Within r²SCAN, rhombohedral Pt1 Si5 Sn18 Zr30 (space group R-3m) is found to have a calculated bandgap of 0.00 eV.